{"formula": "MoSi2P4", "sg": "P63/mmc", "case": "gap: G0W0, wavelength: 808, thickness: 500", "xc": "G₀W₀@r2SCAN", "calculated band gap by G0W0 to which the spectrum is moved [eV]": 1.20}